Simulation summary

Task: estimate the HSE06 result for a Sn substitutional on Ga in cubic ordered Ga$_{0.875}$Al$_{0.125}$As (space group F$\bar{4}$3m) (an ordered alloy, on the 4a site with 4 As neighbours at a mean 2.46 Å).
Answer: distance from the Sn atom to its nearest neighbour, As (charge +1) 2.58 Å and displacement of the Sn atom from the lattice site (charge +1) 0.02 Å